Formula, Space group, System, Functional, Remark, Result
2H-MoSe2, -, Pt-for-Mo substitution (Pt(Mo)), r2SCAN+rVV10 with HSE06 band edges, "spin-orbit coupling matters here, and is left out; less sure for a partly filled d or f shell", (+/0) defect level above the top of the valence band 0.29 eV; (+/0) defect level below the bottom of the conduction band 1.10 eV; (0/−) defect level above the top of the valence band 0.70 eV; (0/−) defect level below the bottom of the conduction band 0.70 eV
OH on S's site in free-standing monolayer GeS (puckered), -, -, HSE06, such values missed their lab check, (+/0) defect level above the top of the valence band 1.17 eV; (+/0) defect level below the bottom of the conduction band 1.29 eV; vacuum-aligned ε(+1/0) -4.42 eV; (0/−) defect level above the top of the valence band 1.61 eV; (0/−) defect level below the bottom of the conduction band 0.85 eV; vacuum-aligned ε(0/-1) -3.98 eV
an extra Pt atom in hydrogenated amorphous silicon carbonitride (SiCN:H) with 39% H, -, mean over cells' lowest sites, r2SCAN, not checked against measurements; the glass is a bond-switching model; charge or spin leaves the guest in some cells; inside a band, (3+/2+) defect level above the top of the valence band -1.18 eV
Fe on Mo's site beside a vacancy of Te in free-standing monolayer 2H-MoTe2, -, -, HSE06, such values missed their lab check, (+/0) defect level above the top of the valence band 0.21 eV; (+/0) defect level below the bottom of the conduction band 1.36 eV; vacuum-aligned ε(+1/0) -5.00 eV; (0/−) defect level above the top of the valence band 0.76 eV; (0/−) defect level below the bottom of the conduction band 0.81 eV; vacuum-aligned ε(0/-1) -4.46 eV
Ca on W's site in free-standing monolayer 2H-WS2, -, -, HSE06, depends on the cell's size; a charge is only barely stable; such values missed their lab check, (+/0) defect level above the top of the valence band 0.04 eV; (+/0) defect level below the bottom of the conduction band 2.32 eV; vacuum-aligned ε(+1/0) -6.07 eV
Bi3SbTe6, R-3m, "K interstitial defect (K(i)), ordered phase of the alloy", DD-RSH-CAM + a hydrogenic model with r2SCAN's band mass, "a lower state may be missing; spin-orbit coupling matters here, and is left out; this method missed its lab check", (+/0) defect level above the top of the valence band 0.56 eV; (+/0) defect level below the bottom of the conduction band 0.00 eV
cubic Sc2O3, Ia-3, interstitial Co, G0W0 from r2SCAN + r2SCAN relaxation energies, a lower state may be missing; less sure for a partly filled d or f shell; a charge may not be stable; the host's gap may be too narrow; not converged with the cell's size; not checked against measurements, (−/2−) defect level above the top of the valence band 6.14 eV; (2−/3−) defect level above the top of the valence band 6.20 eV
ferroelectric LiNbO3, R3c, Ag-for-Nb substitution (Ag(Nb)), r2SCAN with HSE06 band edges, less sure for a partly filled d or f shell; an unsure finite-size correction; the carriers may be the host's own; a charge may not be stable; the host's gap is unsure, (6+/4+) defect level above the top of the valence band 0.47 eV; (6+/4+) defect level below the bottom of the conduction band 4.56 eV
InAl3P4, P-43m, "Mg-for-Al substitution (Mg(Al)), ordered phase of the alloy", DD-RSH-CAM, not converged with the cell's size; this method missed its lab check, (0/−) defect level above the top of the valence band 0.20 eV; (0/−) defect level below the bottom of the conduction band 2.35 eV
rutile MgF2, P42/mnm, Bi on Mg's site, HSE06, "spin-orbit coupling matters here, and is left out; the carriers may be the host's own; a charge may not be stable; the host's gap may be too narrow", (2+/+) defect level above the top of the valence band 0.62 eV; (2+/+) defect level below the bottom of the conduction band 8.85 eV
zinc-blende GaP, F-43m, "interstitial Ga, net spin 1 μB at charge +2 and 0 μB at charge +1, in a metastable form at charge +1", HISS, this method missed its lab check, (2+/+) defect level above the top of the valence band 0.83 eV; (2+/+) defect level below the bottom of the conduction band 1.71 eV
monoclinic ZrO2, P21/c, "N on O's site, on the O site with 3 Zr neighbours at a mean 2.09 Å, net spin 0 μB at charge +3 and 1 μB at charge +2, in a metastable form at charge +2", DD-r2SCAN, one charge is never the lowest (negative U); the spin is unsure, (3+/2+) defect level above the top of the valence band 1.83 eV; (3+/2+) defect level below the bottom of the conduction band 4.18 eV
YAG (Y3Al5O12), Ia-3d, interstitial Ta, r2SCAN with HSE06 band edges, "a lower state may be missing; spin-orbit coupling matters here, and is left out; less sure for a partly filled d or f shell; a charge may not be stable; the host's gap may be too narrow", (+/0) defect level above the top of the valence band 5.53 eV; (+/0) defect level below the bottom of the conduction band 0.72 eV; (0/−) defect level above the top of the valence band 5.76 eV; (0/−) defect level below the bottom of the conduction band 0.49 eV
Al8SbAs7, F-43m, "interstitial Fe, an ordered alloy", HSE06, a lower state may be missing; less sure for a partly filled d or f shell; a charge may not be stable; this method missed its lab check, (2+/+) defect level above the top of the valence band 0.06 eV; (2+/+) defect level below the bottom of the conduction band 1.60 eV
Zn4SeS3, P-43m, "Sn-for-S substitution (Sn(S)), ordered phase of the alloy", r2SCAN with HSE06 band edges, an unsure finite-size correction; the host's gap may be too narrow, (4+/2+) defect level above the top of the valence band 0.46 eV; (4+/2+) defect level below the bottom of the conduction band 2.58 eV
monoclinic HfO2, -, "H–vacancy defect pair (H(i)–V(O)), O sublattice position coordinated by 3 Hf atoms, mean separation 2.08 Å, total spin magnetization 1 μB (charge state +2), 0 μB (charge state +1), metastable state of the +2 defect", DD-r2SCAN, one charge is never the lowest (negative U); the pair isn't bound at some charges; the host itself traps this carrier about as well, (2+/+) defect level above the top of the valence band 0.54 eV; (2+/+) defect level below the bottom of the conduction band 6.04 eV